DFT results

crystal & case & theory & remark & adsorption energy before reaction (negative if bound) [eV] \\
\hline
OH-terminated α-cristobalite SiO2(101) with 4.9 OH nm⁻² as single silanols & reaction O-SiH(NMe2)2* + OH → O-SiH(NMe2)(OH)* + NMe2 (ligand's substitution by a radical; following O-H* + SiH(NMe2)3 → O-SiH(NMe2)2* + HNMe2; the grafted Si is bonded to one O of the surface), 1.63 nm² surface cell & RPBE//r2SCAN+rVV10 & not checked against measurements; an electron probably moves, or a bond changes, on adsorption; the surface has already gained unpaired spins & -1.51 \\